r2SCAN meta-GGA gives lithium titanium disulfide (space group R-3m) a formation energy of -1.63 eV/atom.
r2SCAN meta-GGA predicts that intermetallic Li2Ir (space group P6/mmm) has an energy above competing phases of 45 meV/atom and a states at Fermi level of 0.19 per eV per atom.
a learned potential, on a structure that the potential relaxed and DFT didn't gives Pt5InGe2 (platinum indium germanide) (space group I4/mcm) a volume by a learned potential, on a structure that it relaxed and DFT didn't of 15.57 Å³ per atom, a formation energy by a learned potential, on a structure that it relaxed and DFT didn't of -0.294 eV per atom and an energy above rivals by a learned potential, on a structure that it relaxed and DFT didn't of 150 meV per atom.
r²SCAN+rVV10 predicts that Ti3Ru2OsP3 (space group Pnma) has a shear modulus of 115 GPa and a Young's modulus of 299 GPa.